Q: What does r2SCAN give for the Y-Mg-Ag compound YMgAg4 (space group #12)?
A: The N(EF) is 0.42 per eV per atom.

Q: What does r2SCAN+rVV10 give for CrSeS (space group #11)?
A: The N(EF) is 0.50 per eV per atom.